PBEsol on r2SCAN+rVV10 geometries predicts that a free-standing (111) film of 6 cation layers cut from monoclinic (P21/c) Hf0.5Zr0.5O2 (Hf and Zr in alternate planes, bare, doped with 1 La for Hf and 1 interstitial H per 49 Å² cell, dopants in the middle layers) (remark: not checked against measurements) has a solution energy E_sol referenced to h-La₂O₃, H₂O and m-HfO₂ of 0.741 eV per La and a magnitude of the change in the vacuum-level step ΔE_vac due to doping of 0.06 eV.
one-shot HSE06 on r2SCAN+rVV10 orbitals and geometries predicts that a freestanding ZrO₂ membrane with (001) faces and 6 cation layers, derived from the polar oIII polymorph (Pca2_1) (polar axis c, 1×2 cell, with 2 × (OH⁻ added on the positive face and H⁺ added on the negative face), doped with 1 La for Zr and 1 interstitial H per 53 Å² cell, dopants in the middle layers) (remark: not checked against measurements; includes a rearrangement of a face) has a solution energy E_sol referenced to h-La₂O₃, H₂O and m-ZrO₂ of -0.039 eV per La.